r2SCAN gives Pt5RhV2 (Amm2) a ⟨q_Bader⟩(V) of 1.41 e, a ⟨q_Bader⟩(Rh) of -0.17 e and a ⟨q_Bader⟩(Pt) of -0.53 e.